Simulation summary

Compound  Space group  Case  Method  Remark  Result
BiSbSe3  -  two-dimensional (2D) nanosheet  r2SCAN+D3(BJ)  doubtful  ionization energy 5.89 eV
MnFeNi6  P4/mmm, tetragonal  -2.4% biaxial strain in the (001) plane  PBEsol  -  lattice parameter a 3.415 Å; lattice constant c 7.187 Å; volumetric mass density 9.173 g/cm^3; average nearest-neighbor distance 2.415 Å; distance from manganese to the closest atom in its first coordination shell 2.415 Å; longest Mn–neighbour distance in the first coordination sphere 2.497 Å